DFT results

With r2SCAN, we obtain for As incorporated on the Te sublattice in ordered Mg0.25Cd0.5Hg0.25Te in #82 (1/16 substitution) a calculated largest energy gap near the Fermi level of 1.060 eV and a calculated HOMO-LUMO gap of 0.000 eV.

Calculations on a neutral missing Pb atom (site 1 of 4) in Pb4Sn3S6Se in #8 (42-atom supercell) with rev-vdW-DF2 yield a calculated largest energy gap near the Fermi level of 0.308 eV and a calculated HOMO-LUMO gap of 0.000 eV.

With PBEsol, we obtain for ordered Sn0.0625Si0.4375Ge0.5 in #25 a calculated largest energy gap near the Fermi level of 0.231 eV and a calculated HOMO-LUMO gap of 0.231 eV.

With PBEsol, we obtain for neutral interstitial F in ordered ZnS0.2Se0.6Te0.2 in #8 (30-atom supercell) a calculated largest energy gap near the Fermi level of 0.695 eV and a calculated HOMO-LUMO gap of 0.000 eV.